compound; space group; system; theory; remark; result
CH2C(CH2)NH2(ads) → CH2C(CH2)NH(ads) + H(ads) on Si-terminated CoSi2(111); -; -; harmonic transition-state theory on RPBE//rev-vdW-DF2; -; "log10 of the forward rate constant in s⁻¹ at 200 °C 4.2; log10 of the forward rate constant in s⁻¹ at 300 °C 5.7; log10 of the forward rate constant in s⁻¹ at 400 °C 6.8; common logarithm of the rate constant of the back reaction in s⁻¹ per site, at 300 °C and unit coverages 4.5"
Si(100)-(2×1), with one H on each dimer atom; -; reaction Si-H* + SiH2I2 → Si-I* + SiH3I, 1.18 nm² cell, gas at 10 Pa; transition-state theory on rev-vdW-DF2//r2SCAN+rVV10; this method missed its lab check on sticking probabilities; "E_a(from adsorbed state, 250 °C) in the Arrhenius rate law 1.29 eV; log10 of the rate constant from the adsorbed state in s⁻¹ at 250 °C 0.7; log10 k_r (reverse reaction, k_r in s⁻¹) at 250 °C -1.5; log10 of the reaction probability per surface collision at 250 °C -13.6"
AlB2-type Ga2Ba; P6/mmm; structure optimized with r2SCAN; r2SCAN; -; "ρλ along the a axis at constant λ 20.0 ×10⁻¹⁶ Ω m²; ρ₀λ product along c (constant mean free path approximation) 67.6 ×10⁻¹⁶ Ω m²; ρ·λ (constant-MFP model, with ρ taken as 3/Tr σ) 26.2 ×10⁻¹⁶ Ω m²"
In-Ga-Zn oxide (amorphous, 2:1:3 metal atomic ratio); -; "O atom (neighbours Zn at 1.88 Å (which has 4 O), Zn at 1.93 Å (3 O), In at 2.13 Å (6 O); 2.49 Å from the defect) at interstitial H (charge 0; as H on metal; nearest metals Zn at 1.6 Å, Zn at 1.7 Å, Zn at 1.9 Å, Zn at 3.2 Å and Zn at 3.2 Å)"; HSE06 on r2SCAN geometries; "a learned potential made the glass; the structure isn't a minimum in HSE06; this form is never the stable one in HSE06"; "isotropic component of the ¹⁷O hyperfine tensor -25.0 MHz; smallest-magnitude ¹⁷O A-tensor principal component -7.8 MHz; ¹⁷O hyperfine principal value (intermediate in magnitude) -8.1 MHz; ¹⁷O hyperfine coupling A_zz (largest-magnitude principal value) -59.2 MHz"